zinc-blende gallium phosphide, selenium substitutional on phosphorus (Se<sub>P</sub>), charge +1, atom: Ga with 3 P at 2.34 Å and 1 Se at 2.52 Å, 2.5 Å from the defect by r²SCAN ΔSCF (remark: such values missed their lab check, which had only other elements; one k-point can split like atoms by about 0.3 eV) → core-level Ga 2p binding-energy shift (relative to the perfect crystal) 0.62 eV, initial-state part of the Ga 2p shift (relative to the perfect crystal) 0.59 eV, final-state (screening) part of the Ga 2p shift (relative to the perfect crystal) 0.03 eV
a-In-Ga-O (cation ratio In:Ga = 1:2), Ga atom (neighbours O at 1.87, 1.87, 1.87 and 1.99 Å; H at 1.78 Å; nearest metal In at 3.00 Å; 1.78 Å from the defect) at interstitial H (charge -1; as H on metal; nearest metals Ga at 1.8 Å, In at 2.0 Å, In at 2.7 Å, Ga at 3.2 Å and In at 3.4 Å) by r²SCAN ΔSCF (remark: not checked against measurements; a learned potential made the glass; usually not the lowest form at this charge; without the cell's charged background, about 0.2 eV higher per unit of positive charge) → core-level Ga 2p binding-energy shift (relative to its element's mean in the defect-free film) -0.13 eV